Simulation summary

| Formula | Method | Remark | Result |
|---|---|---|---|
| cubic LaNi2(100)/tetragonal Cu2ZnGeS4(001) | r2SCAN+rVV10 | this method failed a lab check: work of separation | work of separation 2.71 J/m² |
| cubic Ir(111)/tetragonal Ir3Si(101) | r2SCAN+rVV10 | - | work of separation 5.12 J/m²; shortest distance across 2.58 Å; contact potential 0.481 eV |
| monoclinic ZrTe3(10-1)/orthorhombic Sb2S3(100) | r2SCAN+rVV10 | this method failed a lab check: work of separation | work of separation 0.392 J/m² |
| hexagonal Ru(0001)/tetragonal Ba2HfS4(001) | r2SCAN+rVV10 | this method failed a lab check: work of separation | work of separation 1.52 J/m² |
| cubic TiN(100)/cubic Ca(100) | r2SCAN+rVV10 | - | work of separation 0.901 J/m²; shortest distance across 2.51 Å; contact potential -0.0454 eV |
| trigonal SrMg2Sb2(0001)/hexagonal MoTe2(0001) | r2SCAN+rVV10 | - | work of separation 0.367 J/m²; shortest distance across 3.17 Å; interface dipole -0.0702 eV |
| orthorhombic CrSBr(001)/hexagonal WSe2(0001) | r2SCAN+rVV10 | - | work of separation 0.223 J/m²; shortest distance across 3.59 Å; interface dipole 0.366 eV |
| orthorhombic Cu3Ge(001)/hexagonal WN(10-10), lattice match 2 | r2SCAN+rVV10 | - | work of separation 1.11 J/m²; shortest distance across 1.99 Å; contact potential -0.401 eV |
| orthorhombic MgTi2O5(001)/foordite SnNb2O6(100) | r2SCAN+rVV10 | - | work of separation 0.607 J/m²; shortest distance across 2.10 Å; interface dipole -0.537 eV |
| B1 KF(100)/rhombohedral RbSmSe2(10-14) | r2SCAN+rVV10 | - | work of separation 0.376 J/m²; shortest distance across 2.30 Å; interface dipole -1.88 eV |
| Pm-3n Nb3Sn(110) on Fm-3m TiN(100) | r2SCAN+rVV10 | - | work of separation 3.02 J/m²; shortest distance across 2.04 Å; contact potential 0.862 eV |
| face-centered cubic Al(111)/inverse perovskite Ti3InN(111), lattice match 2 | r2SCAN+rVV10 | - | work of separation 3.01 J/m²; shortest distance across 2.60 Å; contact potential -0.451 eV |